Hf1 Ni1 Si2 in No. 31
functional: AM05
volume: 13.7 Å³/atom

Ag1 Al6 Ni1 in No. 187
functional: PET-OMat-S (machine-learned potential)
volume: 16.4 Å³/atom